According to HSE06@PBE, ferroelectric orthorhombic HfO2 has a calculated bandgap energy of 6.18 eV. When HfO2 (phase not stated) is measured, the band gap is 5.8 eV (approximate value).

According to PBE, MgZnO2 [Pmn21] (-2% uniaxial strain along [010]) has a mean atomic volume of 12.2 Å³ per atom.

According to PET-MAD-S 1.6 (machine-learned potential), CuCo2GaO4 [C2/m] (+2.4% biaxial strain in the (100) plane) has a total energy per atom referenced to zero strain of 12.53 meV atom⁻¹ and a mean in-plane stress (negative in compression) of 7.824 GPa.

At the PBE level, La5CrSn3 [P63/mcm] shows a largest single-site spin moment (m_max) of 3.780 Bohr magnetons.

At the PBEsol+D3(BJ) level, a 2D sheet of In2Te3 (+1% biaxial strain in its plane) shows a work function φ of 5.23 eV.

According to HSE06@PBE, Be3ZnO4 [Pm] has a calculated bandgap energy of 5.70 eV.

At the PBEsol level, monoclinic CoSb2 [P21/c] shows a DOS within ~0.4 eV of EF of 0.275 states/eV per atom.

According to LDA, Sc2Se2Te [R-3m] (remark: doubtful: it includes the strain energy of another functional's geometry) has an E_f of -1.46 eV atom⁻¹.

At the PBE level, SnGeSi14 [P-42m] shows an electron effective mass of 0.27 m0.

At the PBEsol level, W3MoO12 [I4mm] (remark: doubtful) shows an electron effective mass of 0.23 m0.

According to LDA, akimotoite (MgSiO3) [R-3] has a B0 of 215 GPa. As measured, it has a bulk modulus of 210 GPa (akimotoite, isothermal, from P-V-T fit).

According to PW91, LaFe4P12 [Im-3] (-0.8% uniaxial strain along [111]) has a DOS within ~0.4 eV of EF of 0.308 states/eV per atom.

According to PBE, delta3-MoN (-0.5% biaxial strain in the (0001) plane) has an out-of-plane strain normal to (0001) of 0.296 %.

At the PBE level, MgCdZn2O4 [Cm] (+2% biaxial strain in the (001) plane, other dimensions held) shows a harmonic average of the effective mass of holes over crystal directions of 0.561 m0, a total energy per atom referenced to zero strain of 6.766 meV atom⁻¹ and a mean in-plane stress (negative in compression) of 4.551 GPa.

At the PBEsol level, SnO2 [P6222] shows a ρ_calc of 3.680 g/cm3, an avg. NN distance rNN of 1.934 angstrom, a lattice parameter along the a axis of 5.980 angstrom, a c lattice constant of 6.588 angstrom and a Sn-site bond length averaged over the 4 nearest neighbours of 1.934 angstrom. As measured, SnO2 (tetragonal, P42/mnm) has a density of 6.9 g/cm³.

According to LDA, ScGe2SbTe5 [P3m1] has an electron effective mass of 0.37 m0.